Simulation summary

Task: estimate the transition-state theory on HSE06-D3(BJ)//r²SCAN+rVV10 with a ωB97M-V cluster correction result for the etch step (*O)3Si(SH) + H2O(g) → (*O)3Si(OH) + H2S(g) (H2O replacing SH) on α-cristobalite SiO₂ cut along the (101) plane and hydroxylated to 4.9 Q³ Si–OH groups per nm² (1.63 nm² cell) (remark: r2SCAN+rVV10 missed its lab check on barriers; a higher saddle may lie on the way).
Answer: log10 reaction rate (s⁻¹ per free site, from gas, 1 Torr, 250 °C) -5.1, log10 reaction rate (s⁻¹ per free site, from gas, 1 Torr, 600 °C) -2.2, base-10 logarithm of the first-order rate constant in s⁻¹ for reaction of the adsorbed reactant at 25 °C -10.7, base-10 logarithm of the first-order rate constant in s⁻¹ for reaction of the adsorbed reactant at 250 °C -0.8 and base-10 logarithm of the first-order rate constant in s⁻¹ for reaction of the adsorbed reactant at 600 °C 4.5

Q: What does transition-state theory on ωB97M-V//r²SCAN+rVV10 with a CCSD(T) cluster correction give for the reaction Si-H* + SiMe3Cl → Si-SiMe3* + HCl (ligand exchange on a hydrogen-ended surface) on Si(100)-(2×1):H, one H per surface dimer atom (1.18 nm² cell) (remark: not checked against measurements)?
A: The base-10 logarithm of the per-site rate (s⁻¹, per free site) of barrier crossing from the gas at 1 Torr and 100 °C is -22.0, the base-10 logarithm of the per-site rate (s⁻¹, per free site) of barrier crossing from the gas at 1 Torr and 200 °C is -17.1, the base-10 logarithm of the per-site rate (s⁻¹, per free site) of barrier crossing from the gas at 1 Torr and 300 °C is -13.9, the base-10 logarithm of the per-site rate (s⁻¹, per free site) of barrier crossing from the gas at 1 Torr and 400 °C is -11.6, the log₁₀ of the first-order rate constant for reaction from the adsorbed state, in s⁻¹, at 100 °C is -15.2 and the log₁₀ of the first-order rate constant for reaction from the adsorbed state, in s⁻¹, at 200 °C is -9.4.

Q: What does transition-state theory on rev-vdW-DF2//r²SCAN+rVV10 give for the reaction AsH3(g) → AsH2* + H* (dissociative adsorption) at the two atoms of one dimer (bare Si and bare Si) on Si₀.₅Ge₀.₅ (001) 2x1, clean, fully strained to Si, in-plane strain −2.0% (2.36 nm² cell) (remark: r2SCAN+rVV10 missed its lab check on barriers; one random arrangement of the alloy)?
A: The base-10 logarithm of the per-site rate (s⁻¹, per free site) of barrier crossing from the gas at 1 Torr and 400 °C is 3.2, the base-10 logarithm of the per-site rate (s⁻¹, per free site) of barrier crossing from the gas at 1 Torr and 600 °C is 3.1, the base-10 logarithm of the per-site rate (s⁻¹, per free site) of barrier crossing from the gas at 1 Torr and 800 °C is 3.0, the base-10 logarithm of the per-site rate (s⁻¹, per free site) of barrier crossing from the gas at 1 Torr and 1000 °C is 3.0, the log₁₀ of the first-order rate constant for reaction from the adsorbed state, in s⁻¹, at 400 °C is 7.5 and the log₁₀ of the first-order rate constant for reaction from the adsorbed state, in s⁻¹, at 600 °C is 8.7.

Task: estimate the transition-state theory on HSE06-D3(BJ)//r²SCAN+rVV10 result for the ligand transfer F* + GeCl4 → Cl* + GeFCl3, which hands Cl to a top Zr atom (originally bonded to 5 F and 3 O) on ZrO₂(-111) (monoclinic, fluorinated surface, 18.0 F/nm²) (1.33 nm² cell) (remark: r2SCAN+rVV10 missed its lab check on barriers; a higher saddle may lie on the way; the products lie above the transition state; the starting site has a lower form; the surface is metastable, as it has a lower form).
Answer: log10 of the rate per empty site in s⁻¹ for gas-phase reactant at 1 Torr crossing the barrier at 150 °C -3.9, log10 of the rate per empty site in s⁻¹ for gas-phase reactant at 1 Torr crossing the barrier at 250 °C -3.1, log10 of the rate per empty site in s⁻¹ for gas-phase reactant at 1 Torr crossing the barrier at 350 °C -2.5, log10 of the first-order rate constant in s⁻¹ for reaction of the adsorbed reactant at 150 °C 0.5, log10 of the first-order rate constant in s⁻¹ for reaction of the adsorbed reactant at 250 °C 2.6 and log10 of the first-order rate constant in s⁻¹ for reaction of the adsorbed reactant at 350 °C 4.0

Q: What does transition-state theory on rev-vdW-DF2//r²SCAN+rVV10 give for the reaction BCl3(g) + H* → BCl2* + HCl(g) (exchange with a surface group; the two bonds swap partners) at a surface Ge atom on hydrogen-passivated germanium (001) surface with 2×1 periodicity (2.56 nm² cell) (remark: not checked against measurements)?
A: The base-10 logarithm of the per-site rate (s⁻¹, per free site) of barrier crossing from the gas at 1 Torr and 300 °C is -6.9, the base-10 logarithm of the per-site rate (s⁻¹, per free site) of barrier crossing from the gas at 1 Torr and 400 °C is -5.5, the base-10 logarithm of the per-site rate (s⁻¹, per free site) of barrier crossing from the gas at 1 Torr and 500 °C is -4.4, the log₁₀ of the first-order rate constant for reaction from the adsorbed state, in s⁻¹, at 300 °C is 2.2, the log₁₀ of the first-order rate constant for reaction from the adsorbed state, in s⁻¹, at 400 °C is 3.9 and the log₁₀ of the first-order rate constant for reaction from the adsorbed state, in s⁻¹, at 500 °C is 5.1.

Q: What does transition-state theory on r²SCAN+rVV10 give for the reaction SiCl2(g) + CH3* → CH2(SiHCl2)* (insertion in a surface bond) at a surface Si atom at a step's edge on otherwise H-covered 4H-SiC(000-1) with bilayer steps (a neighbouring Si bears H, 2.62 nm² cell) (remark: not checked against measurements)?
A: The base-10 logarithm of the per-site rate (s⁻¹, per free site) of barrier crossing from the gas at 1 Torr and 1100 °C is -3.3, the base-10 logarithm of the per-site rate (s⁻¹, per free site) of barrier crossing from the gas at 1 Torr and 1350 °C is -2.4, the base-10 logarithm of the per-site rate (s⁻¹, per free site) of barrier crossing from the gas at 1 Torr and 1600 °C is -1.8, the log₁₀ of the first-order rate constant for reaction from the adsorbed state, in s⁻¹, at 1100 °C is 5.4, the log₁₀ of the first-order rate constant for reaction from the adsorbed state, in s⁻¹, at 1350 °C is 6.5 and the log₁₀ of the first-order rate constant for reaction from the adsorbed state, in s⁻¹, at 1600 °C is 7.3.

Q: What does transition-state theory on r²SCAN+rVV10 give for the reaction PH3(g) → PH2* + H* (dissociative adsorption; PH2 goes to the Ga atom and H to the P atom) at two bonded surface atoms (bare Ga and bare P) on clean (110) surface of In₀.₅Ga₀.₅P (1.36 nm² cell) (remark: this method missed its lab check on barriers; one random arrangement of the alloy)?
A: The base-10 logarithm of the per-site rate (s⁻¹, per free site) of barrier crossing from the gas at 1 Torr and 400 °C is -0.4, the base-10 logarithm of the per-site rate (s⁻¹, per free site) of barrier crossing from the gas at 1 Torr and 550 °C is 0.2, the base-10 logarithm of the per-site rate (s⁻¹, per free site) of barrier crossing from the gas at 1 Torr and 700 °C is 0.6, the log₁₀ of the first-order rate constant for reaction from the adsorbed state, in s⁻¹, at 400 °C is 4.1, the log₁₀ of the first-order rate constant for reaction from the adsorbed state, in s⁻¹, at 550 °C is 5.6 and the log₁₀ of the first-order rate constant for reaction from the adsorbed state, in s⁻¹, at 700 °C is 6.6.

Q: What does transition-state theory on HSE06-D3(BJ)//r²SCAN+rVV10 with a CCSD(T) cluster correction give for the etch step (*N)2(*NH)SiH + H2O(g) → (*N)2(*NH)Si(OH) + H2(g) (H2O replacing H) on β-phase Si₃N₄ (0001) surface functionalized with NH₂ at 6.0 groups/nm² and NH at 6.0 groups/nm² (1.50 nm² cell) (remark: r2SCAN+rVV10 missed its lab check on barriers)?
A: The log10 reaction rate (s⁻¹ per free site, from gas, 1 Torr, 25 °C) is -27.5, the log10 reaction rate (s⁻¹ per free site, from gas, 1 Torr, 250 °C) is -14.7, the log10 reaction rate (s⁻¹ per free site, from gas, 1 Torr, 600 °C) is -7.8, the base-10 logarithm of the first-order rate constant in s⁻¹ for reaction of the adsorbed reactant at 25 °C is -25.0, the base-10 logarithm of the first-order rate constant in s⁻¹ for reaction of the adsorbed reactant at 250 °C is -8.7 and the base-10 logarithm of the first-order rate constant in s⁻¹ for reaction of the adsorbed reactant at 600 °C is 0.0.

Task: estimate the transition-state theory on HSE06-D3(BJ)//r²SCAN+rVV10 result for the etch step HBr(g) → Br (on 1 Al) + H (on 1 O) (HBr splitting its H-Br bond, starting over Al and O) on amorphous Al₂O₃ with 7.2 × 10¹⁴ F atoms/cm² (1.11 nm² cell) (remark: not checked against measurements; a lower path may exist; a surface atom is also pulled from its site; one patch of a glass that a learned potential made; the surface is metastable, as it has a lower form).
Answer: log10 reaction rate (s⁻¹ per free site, from gas, 1 Torr, 600 °C) 4.3, base-10 logarithm of the first-order rate constant in s⁻¹ for reaction of the adsorbed reactant at 25 °C 6.4, base-10 logarithm of the first-order rate constant in s⁻¹ for reaction of the adsorbed reactant at 250 °C 9.3 and base-10 logarithm of the first-order rate constant in s⁻¹ for reaction of the adsorbed reactant at 600 °C 10.8

Q: What does transition-state theory on rev-vdW-DF2//r²SCAN+rVV10 give for the etch step SOCl2(g) → Cl (on 1 Ti) + SOCl (on 1 O and 1 Ti) (SOCl2 breaking its S-Cl bond) on bare rutile TiO2(110) (1.15 nm² cell) (remark: not checked against measurements; sensitive to the slab's thickness)?
A: The log10 of the rate per empty site in s⁻¹ for gas-phase reactant at 1 Torr crossing the barrier at 600 °C is 3.2, the log10 of the first-order rate constant in s⁻¹ for reaction of the adsorbed reactant at 25 °C is 8.7, the log10 of the first-order rate constant in s⁻¹ for reaction of the adsorbed reactant at 250 °C is 10.1 and the log10 of the first-order rate constant in s⁻¹ for reaction of the adsorbed reactant at 600 °C is 10.9.

Task: estimate the transition-state theory on r²SCAN+rVV10 result for the reaction S-H* + HfCl4 → S-HfCl3* + HCl (first ligand exchange) on zinc-blende ZnS(110), with one H2S for each top Zn, a third of them split into SH and H (1.22 nm² cell) (remark: this method missed its lab check on barriers; the products lie above the transition state).
Answer: base-10 logarithm of the per-site rate (s⁻¹, per free site) of barrier crossing from the gas at 1 Torr and 200 °C 3.8, base-10 logarithm of the per-site rate (s⁻¹, per free site) of barrier crossing from the gas at 1 Torr and 300 °C 3.4, base-10 logarithm of the per-site rate (s⁻¹, per free site) of barrier crossing from the gas at 1 Torr and 400 °C 3.1, log₁₀ of the first-order rate constant for reaction from the adsorbed state, in s⁻¹, at 100 °C 3.2, log₁₀ of the first-order rate constant for reaction from the adsorbed state, in s⁻¹, at 200 °C 5.3 and log₁₀ of the first-order rate constant for reaction from the adsorbed state, in s⁻¹, at 300 °C 6.6

Task: estimate the transition-state theory on rev-vdW-DF2//r²SCAN+rVV10 result for the reaction NH3(g) + H* → NH2* + H2(g) (exchange with a surface group; the molecule's H atom bonds to the surface group's H atom, and the rest of the molecule stays on the surface) at a surface Al atom on otherwise clean AlN(11-20) (1.07 nm² cell) (remark: not checked against measurements; a higher saddle may lie on the way; the barrier may be largely the molecule's release from another site).
Answer: base-10 logarithm of the per-site rate (s⁻¹, per free site) of barrier crossing from the gas at 1 Torr and 1100 °C 3.5, base-10 logarithm of the per-site rate (s⁻¹, per free site) of barrier crossing from the gas at 1 Torr and 1350 °C 3.4, base-10 logarithm of the per-site rate (s⁻¹, per free site) of barrier crossing from the gas at 1 Torr and 1600 °C 3.3, log₁₀ of the first-order rate constant for reaction from the adsorbed state, in s⁻¹, at 1100 °C 7.5, log₁₀ of the first-order rate constant for reaction from the adsorbed state, in s⁻¹, at 1350 °C 8.4 and log₁₀ of the first-order rate constant for reaction from the adsorbed state, in s⁻¹, at 1600 °C 9.0

Task: estimate the transition-state theory on r²SCAN+rVV10 result for the reaction AsH3(g) → AsH2* + H* (dissociative adsorption) at the two atoms of one dimer (bare Si and bare Si) on clean Si(001)-(2×1) with a single substitutional Sb in the top layer, at the nearest equivalent site not directly bonded to the reaction site (2.36 nm² cell) (remark: this method missed its lab check on barriers).
Answer: base-10 logarithm of the per-site rate (s⁻¹, per free site) of barrier crossing from the gas at 1 Torr and 600 °C 4.5, base-10 logarithm of the per-site rate (s⁻¹, per free site) of barrier crossing from the gas at 1 Torr and 800 °C 4.2, base-10 logarithm of the per-site rate (s⁻¹, per free site) of barrier crossing from the gas at 1 Torr and 1000 °C 4.0, log₁₀ of the first-order rate constant for reaction from the adsorbed state, in s⁻¹, at 400 °C 9.1, log₁₀ of the first-order rate constant for reaction from the adsorbed state, in s⁻¹, at 600 °C 9.9 and log₁₀ of the first-order rate constant for reaction from the adsorbed state, in s⁻¹, at 800 °C 10.4

Q: What does transition-state theory on HSE06-D3(BJ)//r²SCAN+rVV10 give for the reaction O-H* + GaMe3 → O-GaMe2* + CH4 (first ligand exchange) on hydroxylated monoclinic HfO2(001), with 7.6 bridging OH per nm² (1.06 nm² cell) (remark: r2SCAN+rVV10 missed its lab check on barriers)?
A: The log10 reaction rate (s⁻¹ per free site, from the gas, 1 Torr, 400 °C) is 4.4, the log10 of the first-order rate constant in s⁻¹ for barrier crossing from the adsorbed state at 100 °C is 5.2, the log10 of the first-order rate constant in s⁻¹ for barrier crossing from the adsorbed state at 200 °C is 6.9, the log10 of the first-order rate constant in s⁻¹ for barrier crossing from the adsorbed state at 300 °C is 8.0 and the log10 of the first-order rate constant in s⁻¹ for barrier crossing from the adsorbed state at 400 °C is 8.7.

Q: What does transition-state theory on HSE06-D3(BJ)//r²SCAN+rVV10 give for the reaction H2(g) + CH3* → H* + CH4(g) (exchange with a surface group; the molecule's H atom bonds to the surface group's C atom, and the rest of the molecule stays on the surface) at a surface Ga atom on otherwise clean GaN(11-20) surface (a neighbouring N bears H, 1.14 nm² cell) (remark: not checked against measurements)?
A: The base-10 logarithm of the per-site rate (s⁻¹, per free site) of barrier crossing from the gas at 1 Torr and 700 °C is -2.6, the base-10 logarithm of the per-site rate (s⁻¹, per free site) of barrier crossing from the gas at 1 Torr and 900 °C is -1.6 and the base-10 logarithm of the per-site rate (s⁻¹, per free site) of barrier crossing from the gas at 1 Torr and 1100 °C is -0.9.

Task: estimate the transition-state theory on rev-vdW-DF2//r²SCAN+rVV10 result for the reaction H2(g) → H* + H* (dissociative adsorption; H goes to the In adatom and H to the In rest atom) at an adatom and the nearest rest atom (bare In and bare In) on clean InN(0001) 2x2, In adatom model (1.30 nm² cell) (remark: r2SCAN+rVV10 missed its lab check on barriers; its electronic state is in doubt; the path was followed in a higher electronic state).
Answer: base-10 logarithm of the per-site rate (s⁻¹, per free site) of barrier crossing from the gas at 1 Torr and 400 °C 0.1, base-10 logarithm of the per-site rate (s⁻¹, per free site) of barrier crossing from the gas at 1 Torr and 550 °C 0.7 and base-10 logarithm of the per-site rate (s⁻¹, per free site) of barrier crossing from the gas at 1 Torr and 700 °C 1.2

Q: What does transition-state theory on rev-vdW-DF2//r²SCAN+rVV10 give for the reaction SiH2Cl2(g) → SiH2Cl* + Cl* (dissociative adsorption) at the two atoms of one dimer (bare Si and bare Si) on H-precovered Si₀.₇₅Ge₀.₂₅(001)-(2×1), reaction site excepted, under −1.0% epitaxial strain to match Si (2.36 nm² cell) (remark: r2SCAN+rVV10 missed its lab check on barriers; one random arrangement of the alloy)?
A: The base-10 logarithm of the per-site rate (s⁻¹, per free site) of barrier crossing from the gas at 1 Torr and 400 °C is 2.7, the base-10 logarithm of the per-site rate (s⁻¹, per free site) of barrier crossing from the gas at 1 Torr and 600 °C is 2.4, the base-10 logarithm of the per-site rate (s⁻¹, per free site) of barrier crossing from the gas at 1 Torr and 800 °C is 2.3, the base-10 logarithm of the per-site rate (s⁻¹, per free site) of barrier crossing from the gas at 1 Torr and 1000 °C is 2.2, the log₁₀ of the first-order rate constant for reaction from the adsorbed state, in s⁻¹, at 400 °C is 11.1 and the log₁₀ of the first-order rate constant for reaction from the adsorbed state, in s⁻¹, at 600 °C is 11.2.